First-principles data

Formula  Space group  System  Method  Result
CoNiSi4  R-3m  silicon-site arsenic (10-fold site), with 25% arsenic  DFT-LDA  D(E) averaged from about 0.4 eV below to about 0.4 eV above EF 0.349 states/eV per atom
NbTaTi2Si4  Pmmm  -  GGA-PBEsol  D(E) averaged from about 0.4 eV below to about 0.4 eV above EF 0.513 states/eV per atom
beta-Li3AsO4  -  oxygen-site chlorine (site 3 of 3), 1 in every 16 substituted  GGA-PBEsol  energy of substitution 3.33 eV
Li3TlTe3  Pm-3m  neutral missing thallium atom, 28-atom simulation cell, with respect to the elemental phases  GGA-PBEsol  E_form 1.51 eV
(10-10) L11 NiCu surface  R-3m  slab thickness = 5.0 Å  GGA-PBEsol  workfunction 4.83 eV
(11-20) CuPt-type GaAs0.5Sb0.5 surface  -  slab thickness = 4.2 Å  revPBE  ionization potential 4.83 eV
ordered PbS0.25Se0.75  Pmm2  selenium-site iodine (site 2 of 2), with 8.33% iodine  rev-vdW-DF2  unit cell dimension a 4.345 Å; b lattice parameter 12.31 Å; unit cell dimension c 4.363 Å; average distance from the dopant site to its 6 nearest neighbors 3.315 Å; change in average atomic volume 1.625 %
ScAlIn2O6  Cm  -  DFT-LDA  atomic volume 11.6 Å³/atom